Formula & Symmetry & Theory & Cell volume per atom [Å^3/atom] \\
\hline
Al2PAs & P-4m2 & PBEsol & 21.6 \\